Simulation summary

Formula  Space group  System  Theory  Vertical shift from the bulk lattice site (positive towards the vacuum) [Å]  in-plane shift Δr$_∥$ from the bulk lattice site [Å]  net Bader charge [e]  Minimum Au-Au distance [Å]
Au  Fm-3m  (111) face, 16.7 Å slab model cleaved across an interlayer gap of 2.38 Å, relaxed with (1×1) periodicity, Au atom nearest the vacuum  r²SCAN  0.00  0.00  -0.03  2.917